DFT-PBEsol gives structurally amorphous Ti<sub>60</sub>B<sub>15</sub>N<sub>25</sub> (quenched from the melt) (remark: some light atoms bonded to each other; a learned potential made the glass) a typical d<sub>NN</sub>(B–B) of 1.75 Å, a B-to-closest-N separation (typ.) of 2.95 Å, a B-to-closest-Ti separation (typ.) of 2.23 Å, a typical d<sub>NN</sub>(N–N) of 2.81 Å, a N-to-closest-Ti separation (typ.) of 2.00 Å and a typical d<sub>NN</sub>(Ti–Ti) of 2.70 Å.